Computed values

LAK on r²SCAN geometries gives an In atom (with a share of the trapped electrons; neighbours O at 2.18, 2.27, 2.35 and 2.41 Å; nearest metal Zn at 2.74 Å; 1.62 Å from the defect) at an O vacancy (charge 0; the missing O was bonded to 1 In and 3 Zn; nearest metals In at 1.6 Å, Zn at 1.8 Å, Zn at 2.2 Å, Zn at 2.6 Å and In at 3.2 Å) in amorphous InGaZnO4 (remark: such values missed their lab check, which had only other elements; a learned potential made the glass) an indium-115 quadrupolar coupling C_Q of -126 MHz and an asymmetry parameter η of the electric field gradient tensor of 0.60.